Simulation summary

Q: What does DFT (r2SCAN) give for Ba3(CN2)2Te in P-3m1, No. 164?
A: The net magnetic moment is 0.0 μB per atom.